DFT results

[r2SCAN+rVV10 on rescaled rev-vdW-DF2 geometries] Ge in place of one Zr atom 4.3 Å below the Si-terminated ZrSi2(021) surface, axes c < a < b (remark: the same calculation in rev-vdW-DF2 missed its lab check on pure metals): substitution energy of Ge for Zr relative to bulk Ge and bulk Zr = 5.16 eV
[rev-vdW-DF2] Al(N(CH3)2)3 adsorbed on Al/Rh-terminated RhAl(110) precovered with 12.4 F per nm², simulation cell of 1.77 nm² in the surface plane (remark: this method missed its lab check on clean surfaces; the surface itself rearranges; the layer rearranges into a higher form than its reference, and a lower one may exist; an adsorbed state may be short-lived; the layer has a lower arrangement that the search missed; may include a further rebuilding of the surface): ΔE_ads (negative for stable adsorption) = -2.59 eV
[RPBE] NH3 adsorbed on a bare IrO2(110) slab, non-dissociative adsorption, θ = 0.83 nm⁻² (remark: the same calculation in r2SCAN+rVV10 missed its lab check; the thin slab distorts): binding energy to the surface (negative if bound) = -1.83 eV
[PBE0-D3(BJ)//ωB97X-D3(BJ)] process e⁻ + Bi(NH2)2 → Bi(NH2) + NH2⁻ (dissociative attachment, gas phase) (remark: not checked against measurements): 0 K thermochemical threshold energy = 1.39 eV
[PBE0-D3(BJ)] gaseous LaCl3(OMe2): La-L bond length (L bound through Cl) = 2.605 Å, La-L bond length (L bound through O) = 2.475 Å, partial charge on the central La from IAO population analysis = 1.14 e, central-atom La charge from Bader charge analysis = 2.12 e
[ωB97X-D3(BJ)] gaseous Si(GeH3)Cl3⁺, doublet, cation of: trichloro(germyl)silane: R_Si–Ge = 2.658 Å, center–ligand internuclear distance R(Si–Cl) = 1.982 Å, Cl-Si-Cl bond angle (min.) = 116 °, max. bond angle Cl-Si-Cl = 117 °, Cl–Si–Ge valence angle = 101 °
[rev-vdW-DF2 on r2SCAN+rVV10 geometries] phosphosilicate glass (P/Si molar ratio 0.125, simulated as Si32P4O74), one HF molecule (remark: not checked against measurements; the glass is a bond-switching model; in some cells a lower path may be missing): activation energy for permeation, from the gas phase to the top of the easiest path through the glass (median of 5 cells) = 0.03 eV, overall diffusion barrier along the optimal minimum-energy path (MEP) through the glass, referenced to the lowest-energy site (5-cell median) = 0.69 eV
[r2SCAN molecular dynamics] pristine monoclinic HfO2(-111), recoil ejection of O from the surface, individual trajectory of oxygen recoiling perpendicularly outward from the very top of the slab, initial kinetic energy 10.97 eV, 2 O–Hf bonds to the surface, 0 K, 1.31 nm² cell: peak magnitude of the restoring force acting on the O recoil = 5.99 eV/Å, outward z-displacement of O at max. force = 0.80 Å, zenith angle of the direction of travel as the ejected O clears the surface = 27 °, lateral translational energy of O upon detachment from the surface = 0.30 eV, slab kinetic energy as the O atom clears the surface = 0.29 eV, greatest atomic displacement in the substrate at the instant the recoiling O escapes = 0.20 Å
[harmonic transition-state theory on RPBE//rev-vdW-DF2] surface reaction cyclo[CH2CH2CH2CH2CH2]* → cyclo[CH2CH2CH2CH2CH]* + H* over the Si-terminated (10-12) plane of TaSi2 (remark: the barrier may be too low, as DFT didn't follow the whole path): log10 k_b (s⁻¹ per site, unit coverages) at 300 °C = 1.7, log10 of the probability of reaction per surface impingement from the gas at 300 °C = -18.4
[r2SCAN+rVV10] Ni-doped monoclinic Hf0.5Zr0.5O2 (P21/c) with Ni on 6.25% of cation sites and charge-compensating vacancies on 3.12% of O sites, zero pressure, one Hf15Zr15Ni2O62 SQS: ECN(Ni) = 5.3, average bond length of Ni = 2.051 Å, ECN(Hf) = 6.6, average bond length of Hf = 2.123 Å, ECN(Zr) = 6.5, average bond length of Zr = 2.129 Å
[rev-vdW-DF2] pristine Co(0001), ordered monolayer of the sulfonic acid C12H26O3S (R-SO3H → RSO3* + ½ H2, R = dodecyl), molecules packed at 3.81 per nm², 1 to a cell (remark: this kind of calculation missed its lab check; such changes were mostly too negative): work function shift relative to the uncoated surface = -0.53 eV
[ωB97M-V//ωB97X-D3(BJ)] gas-phase dissociation ZrCl2(OtBu)⁻ → ZrCl(OtBu) + Cl⁻ (remark: not checked against measurements; a ground state's spin is unsure): dissociation energy D_0 = 2.80 eV
[B2GP-PLYP-D3(BJ)//ωB97X-D3(BJ)] the gas-phase dissociation BCl(OH) → B(OH) + Cl (remark: not checked against measurements): dissociation energy at 0 K = 3.16 eV
[DD-PBE0 on HSE06 geometries] beta-Ga2O3, defect pair of the Ga vacancy and H at an interstitial site, charge -1, spin 1/2, on the Ga site with 4 O at a mean 1.84 Å, about Cs symmetry, nucleus: Ga with 4 O at 1.83 to 1.87 Å, 3.24 Å from the atom with the most spin, mean of 2 alike: nuclear quadrupole coupling constant (NQCC) of gallium-69 = 15.2 MHz, net unpaired spin inside the atomic Voronoi polyhedron = -0.001 electrons
[ωB97X-D3(BJ)] post-reaction complex of the abstraction WF6 + SiH3 → WF5 + SiH3F in the gas phase, in the doublet electronic state: distance between the W and F atoms whose bond is broken in the reaction = 2.23 Å, Mayer bond order of the reaction's scissile W–F bond = 0.24, Si–F separation for the bond created by the reaction = 1.67 Å, MBO(Si–F) for the bond formed during the reaction = 0.80
[rev-vdW-DF2//r2SCAN+rVV10] a-Si3N4 with 4.3 NH2/nm² and 4.3 NH/nm², reaction N-H* + MoCp2H2 → N-MoH(C5H5)2* + H2 (MoCp2H2 = bis(cyclopentadienyl)dihydridomolybdenum) at a full inhibitor layer of acetylacetone (enol) (bound by Hacac + NH2* → C5H7O2* + NH3; 3.4 per nm²), less one molecule per cell,, lateral cell area: 1.16 nm² (remark: not checked against measurements; its edge-sharing tetrahedra may be unusually reactive; one patch of a glass that a learned potential made; the slab has a lower form): energy of the adsorbed products relative to the separated reactants = 1.50 eV